Computed values

| Crystal | Space group | Method | Volume [Å³ per atom] |
|---|---|---|---|
| InGa2Al3Sb4P2 | P1, triclinic | PBEsol | 26.5 |
| V4Mo2MnFe | Pmm2, orthorhombic | PBEsol | 12.7 |
| ordered Ga2Te2.5Se0.5 | P1, triclinic | PET-OMat-S+D3(BJ) (machine-learned potential) | 29.9 |
| Sc3CP | Cmcm, orthorhombic | r2SCAN | 16.6 |